First-principles data

* orthorhombic NbW3Mo6 (Amm2): optB86b-vdW (remark: doubtful: it includes the strain energy of another functional's geometry) alloy formation enthalpy from the I4/mmm parent compounds W2Mo3 and Nb2Mo3 -10.47 meV atom⁻¹